Calculated properties

We ran r²SCAN+rVV10 on a shorted MIM capacitor with a wurtzite Al0.75Y0.25N(0001) dielectric and Cu(111) electrodes (8 cation layers thick, ordered alloy with zigzag minority-cation chains, fcc Cu strained to match the film, abrupt interfaces, single domain, layers numbered from the interface the polarization points away from) (remark: not checked against measurements) and found that its cation ⟨q_Bader⟩ in cation layer 7 is 2.29 e and its cation ⟨q_Bader⟩ in cation layer 8 is 2.16 e.
We ran r²SCAN+rVV10//rev-vdW-DF2 on the surface reaction (CH3)3CN(ads) + O(ads) → CH3C(CH2)(CH3)N(ads) + OH(ads) on Mo(110) (remark: the same calculation in rev-vdW-DF2 missed its lab check) and found that its reaction barrier referenced to the separately adsorbed reactants is 1.62 eV.
We ran RPBE on Si_2O≡Si dangling bond near the interface in Si(001)/SiO2/HfO2 (0.5 Å into the Si from interface 4, the lower (001) face of Si against SiO2, total charge 0, reaction: Si-H + H2O → Si-OH + H2) (remark: one path at one site in one model; not checked against measurements) and found that its ΔE_IS relative to a lone neutral passivated DB and H2O gas is -0.68 eV.
When V_O in amorphous In-Ga-Zn-O (In:Ga:Zn = 5:1:3 at. ratio) (number of atoms: 168, sample index: 5) is calculated with DD-PBE0 + transition-state theory with r²SCAN prefactors (remark: a learned potential made the glass; not checked against measurements), the log D (base 10, D in cm²/s) for the +2 charge state at 100 °C is -20.1, the log D (base 10, D in cm²/s) for the +2 charge state at 200 °C is -16.1, the log D (base 10, D in cm²/s) for the +2 charge state at 300 °C is -13.5 and the log D (base 10, D in cm²/s) for the +2 charge state at 400 °C is -11.6.
We ran B2GP-PLYP-D3(BJ)//ωB97X-D3(BJ) on gaseous VO(OMe) (name: methoxooxovanadium) (remark: not checked against measurements; spin-contaminated) and found that its vertical ionization potential is 8.29 eV.
When Cd on Si's site in zinc-blende SiGe (space group F-43m) (an ordered alloy, net spin 1 μB at charge -1 and 0 μB at charge -2) is calculated with HSE06 + one-dimensional multiphonon theory (remark: from an extrapolated curve; other routes probably dominate; such values missed their lab check badly, and real capture can be far faster), the electron trapping cross-section at room temperature, direct multiphonon mechanism, trap charge -1 before capture is 2.3e-20 cm², the electron trapping cross-section at 150 K, direct multiphonon mechanism, trap charge -1 before capture is 1.5e-22 cm², the electron trapping cross-section at 450 K, direct multiphonon mechanism, trap charge -1 before capture is 2.6e-19 cm², the direct multiphonon rate coefficient for electron capture at room temperature into the defect with initial charge q = -1 is 4.7e-13 cm³/s, the local Arrhenius activation energy of the electron-capture cross-section σ_n at about 300 K, trap charge -1 before capture is 0.17 eV and the direct nonradiative multiphonon hole capture cross section at room temperature, initial charge state -2 is 1.6e-23 cm².
When gaseous SiEtF (name: ethylfluorosilicon) is calculated with B2GP-PLYP-D3(BJ)//ωB97X-D3(BJ) (remark: not checked against measurements), the vertical ionization potential is 8.76 eV, the ionization energy (adiabatic) is 8.43 eV, the EA_vert is 0.27 eV and the vertical detachment energy of the anion is 0.54 eV.
When N_O in amorphous In-Zn oxide (In:Zn = 1:3) (O site originally coordinated by two Zn at 1.99 and 2.02 Å and two In at 2.13 and 2.30 Å) is calculated with HSE06 (relaxed in HSE06) (remark: a learned potential made the glass; not checked against measurements, and a related check on crystals missed; one site in one model), the U_eff is -0.03 eV.